Calculated properties

crystal  space group  case  observed  theory  remark  surface energy σ [J m-2]
GdNi4As2  P42/mnm  (100) surface, 3.6 Å film  -  SevenNet-l3i5 (machine-learned potential)  -  1.38
La2Ir2Cu  Immm  (100) surface, 8.6 Å film  -  r2SCAN meta-GGA  -  1.15
NiRh$_8$ (001) surface  I4/mmm  thickness t = 3.8 Å  -  HISS  doubtful: it includes the strain energy of another functional's geometry  2.67
BaGdO2  R-3m  (11-20) surface, 7.1 Å film  -  HSE06 hybrid DFT  doubtful: it includes the strain energy of another functional's geometry  0.82
KVSe2  P63/mmc  (11-20) surface, 3.5 Å film  -  optPBE-vdW  doubtful: it includes the strain energy of another functional's geometry  0.42
PdY$_2$Ge (001) surface  P2$_1$/m  thickness t = 14.5 Å  -  optB88-vdW  doubtful: it includes the strain energy of another functional's geometry  1.36
AlZn$_2$Pd$_5$ (100) surface  I4/mmm  thickness t = 6.0 Å  -  HSE06 hybrid DFT  doubtful: it includes the strain energy of another functional's geometry  1.40
Pb4Cd2S3Se3  C2/m  (010) surface, 12.4 Å film  -  MS1  doubtful: it includes the strain energy of another functional's geometry  0.26
Rh$_2$IrTa$_3$ (101) surface  P4/mmm  thickness t = 11.0 Å  -  PET-MAD-S 1.6 (machine-learned potential)  -  2.81
In$_2$Rb$_2$As$_2$O (010) surface  C2/m  thickness t = 6.4 Å  -  r2SCAN meta-GGA  -  0.55
TlLiKSb (11$\bar{2}$0) surface  R3m  thickness t = 7.1 Å  -  DFT (PBEsol)  -  0.38
Bi$_2$PtSr$_6$ (10$\bar{1}$0) surface  P$\bar{6}$2m  thickness t = 15.2 Å  -  PET-OMat-S (machine-learned potential)  -  0.34
CaHOAt (010) surface  C2/m  thickness t = 8.3 Å  -  DFT (PBEsol)  -  0.32
CoAuS$_2$ (010) surface  P2/c  thickness t = 16.6 Å  -  DFT (PBEsol)  -  0.71
In$_2$B$_2$PAs$_3$ (010) surface  Cm  thickness t = 5.6 Å  -  DFT-LDA  doubtful: it includes the strain energy of another functional's geometry  0.45
Y3CoTe  P21/m  (010) surface, 9.7 Å film  -  vdW-DF-cx  doubtful: it includes the strain energy of another functional's geometry  1.41
In$_4$Cu$_2$Au (100) surface  C2/m  thickness t = 10.7 Å  -  r2SCAN meta-GGA  -  0.95
alpha-WP$_2$ (010) surface  -  thickness t = 4.7 Å  -  SOGGA  doubtful: it includes the strain energy of another functional's geometry  2.26
GaPd$_2$BaSb (100) surface  P4/nmm  thickness t = 4.6 Å  -  r2SCAN meta-GGA  -  0.70
Pt$_3$Co (100) surface  I4/mmm  thickness t = 5.7 Å  -  MEAM (force field)  -  2.31
In$_2$NiPt$_3$La$_2$ (11$\bar{2}$0) surface  P3m1  thickness t = 9.1 Å  -  r2SCAN+rVV10  doubtful: it includes the strain energy of another functional's geometry  1.35
TiNi3  I4/mmm  (100) surface, 7.1 Å film  -  TM  doubtful: it includes the strain energy of another functional's geometry  3.02
Ga-III (100) surface  -  thickness t = 11.2 Å  Ga (Cmce): mean surface energy = 0.77 J/m² (293 K)  DFT (PBEsol)  -  0.66
Pd$_2$Se$_3$ (010) surface  Pbcn  thickness t = 13.0 Å  -  r2SCAN+SOC  doubtful: it includes the strain energy of another functional's geometry  0.61
AlZnZr$_2$ (100) surface  I4/mmm  thickness t = 8.6 Å  -  PET-OMat-S (machine-learned potential)  -  1.43
LaBiTe  Pnma  (100) surface, 8.0 Å film  -  r2SCAN meta-GGA  -  1.01
NaCsPH (11$\bar{2}$0) surface  P3m1  thickness t = 5.1 Å  -  DFT (PBEsol)  -  0.28
AlIn$_2$N$_3$ (10$\bar{1}$0) surface  P$\bar{3}$m1  thickness t = 10.9 Å  -  r2SCAN+D3(BJ)  -  2.56
Zn$_4$Cu$_4$Ca (101) surface  I4/m  thickness t = 7.6 Å  -  rMS-RPBEl  doubtful: it includes the strain energy of another functional's geometry  1.10
CdSnO3  R3c  (11-20) surface, 8.3 Å film  -  r2SCAN+D3(BJ)-ATM  doubtful: it includes the strain energy of another functional's geometry  1.49
LaAgZn2  Fm-3m  (110) surface, 4.8 Å film  -  HSE06 hybrid DFT  doubtful: it includes the strain energy of another functional's geometry  0.81
ZrSc$_5$N$_6$ (010) surface  C2/m  thickness t = 9.5 Å  -  HSE06 hybrid DFT  doubtful: it includes the strain energy of another functional's geometry  2.91